crystal, space group, case, theory, result
LiWO₂N, Cc, -, r2SCAN+rVV10, "lowest optical vibration 147 cm⁻¹; highest vibration at Γ, with the longitudinal shift 1106 cm⁻¹; total width of the hyperbolic ranges 647 cm⁻¹; lowest polar vibration 147 cm⁻¹"
CaSmAlO₄, I4mm, -, DFT-r2SCAN, volume 11.5 Å³ per atom
CdSb₈As, R3̄m, -, r2SCAN+rVV10, magnetic moment 0.00 μB per atom
NH₄In₂I₃, P4̄2m, -, DFT-r2SCAN, electronic permittivity by r2SCAN 5.76
CaIn₂Te₃I₂, P3m1, -, r2SCAN+rVV10, volume 36.7 Å³ per atom
Cs3(PF6)2I, R-3c, -, r2SCAN+rVV10, bulk modulus 15 GPa
Ba₂SeCl₂, I4/mmm, -, DFT-HSE06, calculated least direct gap 2.46 eV
LaRhSeO6, P312, -, DFT-r2SCAN, volume 12.8 Å³ per atom
LaScS₃, Cmcm, -, DFT-r2SCAN, magnetic moment 0.00 μB per atom
KGeIF₂, P2₁/m, -, r2SCAN+rVV10, density 3.53 g/cm³; energy above competing phases 84 meV/atom; cohesive energy 3.68 eV/atom
LiSr₃NbO₆, R3̄c, -, DFT-HSE06, calculated band gap 4.96 eV
Ga₄P₃HS, Pmn2₁, -, "r2SCAN+D4, averaged at 300 K", mean hole mass 0.33 mₑ
K₂NbSbO₆, R3̄m, -, DFT-r2SCAN, energy above competing phases 26 meV/atom
Ag₂InTaTe₄, I4̄2m, -, DFT-HSE06, calculated least direct gap 0.44 eV
TlLaSe₄, P4/n, "gap: HSE06, wavelength: 589, thickness: 500", r2SCAN with independent particles and HSE06's gap, electronic permittivity by independent particles 8.01
KCu2Se2, I4/mmm, -, DFT-PBEsol, formation energy -0.53 eV per atom